SrRh2SiGe (No. 8) / HSE06 / density of states within about 0.4 eV of the Fermi level 0.234 states/eV per atom
Au2CuAlTe4 (No. 39), 1 GPa / rMS-RPBEl / density of states within about 0.4 eV of the Fermi level 0.511 states/eV per atom
Sc4ZrTaCo6 (No. 139) / HSE12s / density of states within about 0.4 eV of the Fermi level 0.422 states/eV per atom / spin polarisation near the Fermi level 17.42 % / largest spin moment on one atom 1.812 μB
NiCo2S4 (nickel cobalt sulfide) (No. 227), -2% (001) biaxial strain / r2SCAN / density of states within about 0.4 eV of the Fermi level 0.515 states/eV per atom / energy relative to the unstrained cell 9.216 meV/atom / mean in-plane stress, positive in tension -5.058 GPa